{"compound": "Ag₆SbAsO₈", "space_group": "No. 195", "method": "HISS", "remark": "doubtful: the cell and its end members may not have kept one structure", "energy of mixing from Ag3AsO4 and Ag3SbO4 in the P-43n structure [meV/atom]": 4.893}